Task: estimate the PBEsol result for monoclinic Cu6KRbS4 in #8.
Answer: average distance from K to its 17 nearest neighbors 3.524 angstrom and average distance from Rb to its 17 nearest neighbors 3.531 angstrom